{"compound": "Ag5 Ni3 Pt1", "space_group": "Imm2", "system": "FM", "method": "HSE06 hybrid DFT", "density of states within about 0.4 eV of the Fermi energy [states/eV per atom]": 0.239, "electron spin polarization in an energy window around EF [%]": -11.41, "largest single-site spin moment (m_max) [Bohr magnetons]": 0.973}
{"compound": "Cu1 Sn1 U1", "space_group": "P63/mmc", "system": "+3% biaxial strain parallel to (0001)", "method": "DFT (PBEsol)", "density of states within about 0.2 eV of the Fermi energy [states/eV per atom]": 1.302, "electron spin polarization in an energy window around EF [%]": 39.39, "largest single-site spin moment (m_max) [Bohr magnetons]": 2.076, "energy relative to the unstrained structure [meV per atom]": 19.15, "mean in-plane stress σ∥ (positive = tensile) [GPa]": 5.182}